Crystal, Space group, System, Functional, Result
Cd2Hg3S3Se2, Imm2, +1.2% biaxial strain in the (001) plane, DFT (r2SCAN), energy relative to the unstrained structure 0.971 meV per atom; mean biaxial stress (tension positive) 0.474 GPa
YLa3S6, "P3m1, trigonal", -1% biaxial strain in the (11-20) plane, DFT (PBEsol), energy relative to the unstrained structure 1.009 meV per atom; mean biaxial stress (tension positive) -0.664 GPa
KRb3Pt2H4, P-4m2, "-2.4% uniaxial strain along [100], other dimensions held", DFT (r2SCAN), "energy relative to the unstrained structure 1.675 meV per atom; σ (uniaxial, tension positive) -0.878 GPa"
zincblende MgSe, -, -1.2% biaxial strain in the (001) plane, PET-OMAD-S (machine-learned potential), energy relative to the unstrained structure 0.768 meV per atom; mean biaxial stress (tension positive) -0.398 GPa
Pb3ZrSr4O12, "P-1, triclinic", +1.6% biaxial strain in the (010) plane, r2SCAN+SOC, energy relative to the unstrained structure 5.077 meV per atom; mean biaxial stress (tension positive) 3.435 GPa
GaS, "R3m, rhombohedral", "+3% biaxial strain in the (0001) plane, other dimensions held", r2SCAN+D3(BJ), energy relative to the unstrained structure 16.92 meV per atom; mean biaxial stress (tension positive) 4.138 GPa
antiperovskite SnSr3O, -, -1.6% uniaxial strain along [001], SCAN, "energy relative to the unstrained structure 2.514 meV per atom; σ (uniaxial, tension positive) -1.596 GPa"
InGa4P2As3, R3m, "+2.4% biaxial strain in the (0001) plane, other dimensions held", DFT (r2SCAN), energy relative to the unstrained structure 14.16 meV per atom; mean biaxial stress (tension positive) 3.915 GPa
B2PAs, "Pmc21, orthorhombic", +2.4% biaxial strain in the (001) plane, PBEsol+D3(BJ), energy relative to the unstrained structure 18.43 meV per atom; mean biaxial stress (tension positive) 9.649 GPa
AuLaSe2, "C2/m, monoclinic", "-3% biaxial strain in the (001) plane, other dimensions held", rMS-RPBEl, energy relative to the unstrained structure 16.89 meV per atom; mean biaxial stress (tension positive) -2.875 GPa
dolomite (MgCaC2O6), -, +1% uniaxial strain along [0001], DFT (PBEsol), "energy relative to the unstrained structure 0.174 meV per atom; σ (uniaxial, tension positive) 0.829 GPa"
InAg2BS4, "I-4, tetragonal", +3% biaxial strain in the (001) plane, DFT (r2SCAN), energy relative to the unstrained structure 6.931 meV per atom; mean biaxial stress (tension positive) 1.791 GPa
BN, "F-43m, cubic", "+1% biaxial strain in the (111) plane, other dimensions held", DFT (PBEsol), energy relative to the unstrained structure 3.741 meV per atom; mean biaxial stress (tension positive) 10.25 GPa
RhNbGe, "F-43m, cubic", +0.5% uniaxial strain along [110], DFT (r2SCAN), "energy relative to the unstrained structure 0.266 meV per atom; σ (uniaxial, tension positive) 1.072 GPa"
zinc-blende HgSe, F-43m, +2% biaxial strain in the (110) plane, PBEsol+D3, energy relative to the unstrained structure 4.452 meV per atom; mean biaxial stress (tension positive) 1.414 GPa
GaAlSSe2, Cc, -3% biaxial strain in the (001) plane, OFR2, energy relative to the unstrained structure 15.13 meV per atom; mean biaxial stress (tension positive) -3.301 GPa
ScAlN2, I41/amd, -1.5% biaxial strain in the (110) plane, r2SCAN+rVV10, energy relative to the unstrained structure 8.590 meV per atom; mean biaxial stress (tension positive) -9.099 GPa
Si3C, "C2/m, monoclinic", "+1.5% biaxial strain in the (001) plane, other dimensions held", Tersoff (force field), energy relative to the unstrained structure 6.035 meV per atom; mean biaxial stress (tension positive) 4.310 GPa
AlB2N2P, I-4m2, +3% uniaxial strain along [110], DFT (r2SCAN), "energy relative to the unstrained structure 8.361 meV per atom; σ (uniaxial, tension positive) 9.910 GPa"
orthorhombic ZnAs, -, -1.6% uniaxial strain along [010], DFT (r2SCAN), "energy relative to the unstrained structure 1.927 meV per atom; σ (uniaxial, tension positive) -1.997 GPa"
rock-salt GaN, "Fm-3m, cubic", +4.5% biaxial strain in the (110) plane, r2SCAN+D4, energy relative to the unstrained structure 62.41 meV per atom; mean biaxial stress (tension positive) 22.20 GPa
2H-CuYO2, -, "+1.6% uniaxial strain along [0001], other dimensions held", MS-B86bl, "energy relative to the unstrained structure 2.889 meV per atom; σ (uniaxial, tension positive) 4.302 GPa"
Ge2As2Te5, "P-3m1, trigonal", -1.6% biaxial strain in the (10-10) plane, rVV10, energy relative to the unstrained structure 3.759 meV per atom; mean biaxial stress (tension positive) -1.337 GPa
Be3Zn2SeTe4, R3m, -0.75% uniaxial strain along [11-20], SG4, "energy relative to the unstrained structure 0.381 meV per atom; σ (uniaxial, tension positive) -0.662 GPa"
Ru2YGeSi, "I4mm, tetragonal", +3% biaxial strain in the (001) plane, DFT (PBEsol), energy relative to the unstrained structure 25.04 meV per atom; mean biaxial stress (tension positive) 8.015 GPa
Al5InAs3Sb3, "P3m1, trigonal", -1% biaxial strain in the (11-20) plane, DFT (PBEsol), energy relative to the unstrained structure 2.003 meV per atom; mean biaxial stress (tension positive) -1.203 GPa
Ga3ZrHf2, "Cmmm, orthorhombic", +1.5% biaxial strain in the (001) plane, MACE-MPA-0 (machine-learned potential), energy relative to the unstrained structure 3.733 meV per atom; mean biaxial stress (tension positive) 2.102 GPa
8H-SiC, P63mc, +1% biaxial strain in the (0001) plane, DFT (r2SCAN), energy relative to the unstrained structure 3.859 meV per atom; mean biaxial stress (tension positive) 5.976 GPa
AlHf2Si2, "Immm, orthorhombic", "+1.6% biaxial strain in the (010) plane, other dimensions held", PET-MAD-S 1.6 (machine-learned potential), energy relative to the unstrained structure 8.306 meV per atom; mean biaxial stress (tension positive) 4.907 GPa
AlLa3O, "Pm-3m, cubic", +1.12% shear strain between [110] and [001], PET-MAD-S 1.6 (machine-learned potential), energy relative to the unstrained structure 0.423 meV per atom; stress in shear 0.465 GPa
Ga2Al3P4As, Imm2, +2.4% biaxial strain in the (010) plane, r2SCAN+D4, energy relative to the unstrained structure 13.73 meV per atom; mean biaxial stress (tension positive) 4.321 GPa
CoCs2S2F, "P-3m1, trigonal", +2.25% uniaxial strain along [0001], DFT (PBEsol), "energy relative to the unstrained structure 2.946 meV per atom; σ (uniaxial, tension positive) 1.996 GPa"